Simulation summary

Task: estimate the r2SCAN+rVV10 result for K3LaSm2S6 (C2/m).
Answer: density-of-states mass of conduction electrons 1.4 m₀, 300 K effective density of conduction-band states N$_{C}$ 4.2e+19 per cm³, splitting between the lowest and second-lowest conduction bands 0.40 eV, m$_{h}$* 1.1 m₀, hole DOS effective mass 1.9 m₀ and N$_{V}$ (300 K) 6.6e+19 per cm³

Task: estimate the r2SCAN shifted to the HSE06 gap result for the rubidium palladium platinum oxide Rb$_{2}$Pd$_{3}$PtO$_{6}$ (R$\bar{3}$m).
Answer: long-wavelength index of refraction 2.14, electronic dielectric constant 4.58, 589 nm refractive index 2.25, static electronic birefringence 0.353, optical birefringence at 589 nm 0.437 and Abbe number V$_{d}$ 12

Task: estimate the r²SCAN result for SrZn2AlSn (I4mm).
Answer: N_4d(E$_{F}$) of Sr in states/(eV·Sr atom) 0.26, N_3d(E$_{F}$) of Zn in states/(eV·Zn atom) 0.009, N_3p(E$_{F}$) of Al in states/(eV·Al atom) 0.34, N_5s(E$_{F}$) of Sn in states/(eV·Sn atom) 0.018 and N_5p(E$_{F}$) of Sn in states/(eV·Sn atom) 0.32

Task: estimate the r²SCAN result for Mg$_{5}$In$_{3}$ intermetallic (Cmmm).
Answer: bulk modulus B$_{0}$ 46 GPa

Q: What does r2SCAN+rVV10 give for K3BaI4 (P63/mmc)?
A: The effective mass of electrons is 0.49 m₀.

Task: estimate the r2SCAN + SOC result for CH$_{8}$N$_{3}$O$_{4}$PS (C2/c).
Answer: valence-band spin splitting Δ$_{v}$ 0.00 meV, valence-band spin-splitting coefficient α 0.00 eV Å, spin-orbit-induced spin splitting in the conduction band 0.00 meV and SOC-induced spin-splitting parameter α (conduction band) 0.00 eV Å

Q: What does r2SCAN+rVV10 give for CaLaBr4 (C2/c)?
A: The average Bader volume of Ca is 14.3 Å^3, the average Bader volume of La is 22.7 Å^3 and the average Bader volume of Br is 35.2 Å^3.

Q: What does r²SCAN give for the iridium silicide Ir$_{2}$Si (Pnma)?
A: The ω$_{p}$ is 3.18 eV, the r.m.s. Fermi speed is 3.45 ×10⁵ m/s, the bulk resistivity × electron mean free path is 17.8 ×10⁻¹⁶ Ω m², the ħω_p,min is 2.72 eV, the largest principal plasma frequency is 3.43 eV and the electrical resistivity times electron mean free path (ρ·λ) for transport along the best axis is 15.4 ×10⁻¹⁶ Ω m².

Q: What does HSE give for the cesium thallium cadmium fluoride Cs$_{2}$Tl$_{2}$CdF$_{6}$ (C2/m)?
A: The calculated minimum direct band gap is 5.03 eV, the calculated E$_{gap}$ with SO coupling is 4.78 eV and the calculated direct band gap with SOC is 4.91 eV.

Task: estimate the HSE result for the lithium tungsten fluoride LiWF$_{6}$ (P$\bar{1}$).
Answer: max. abs. magnetic moment per W atom (within atomic spheres) 0.44 Bohr magnetons

Q: What does r²SCAN give for La6RhAg2C (P21/c)?
A: The ω$_{p}$ is 1.86 eV, the r.m.s. Fermi speed is 1.96 ×10⁵ m/s, the bulk resistivity × electron mean free path is 30.5 ×10⁻¹⁶ Ω m², the ħω_p,min is 1.70 eV, the largest principal plasma frequency is 1.99 eV and the electrical resistivity times electron mean free path (ρ·λ) for transport along the best axis is 27.7 ×10⁻¹⁶ Ω m².

Q: What does r2SCAN+U give for the barium titanium oxide Ba$_{2}$Ti$_{6}$O$_{13}$ (C2/m)?
A: The E(VB) − E(VB−1) in the spin channel of the valence-band maximum is 0.04 eV.